Al2As2Ga2PSb (Pm) was studied in DFT-HSE06, where its energy of mixing from Ga2Al2PAs3 and Ga2Al2PSb3 in the Pmm2 structure equals 18.91 meV/atom.